Within DFT-HSE06, In$_{2}$Si$_{2}$S$_{5}$O [Cm, No. 8] (using the Al$_{2}$Si$_{2}$S$_{5}$O cell parameters) is found to have a computed minimum vertical band gap of 2.293 eV.